First-principles data

CuAu3 [P6_3/mmc] / r2SCAN (remark: doubtful) / energy of mixing from Cu and Au in the P63/mmc structure -27.77 meV/atom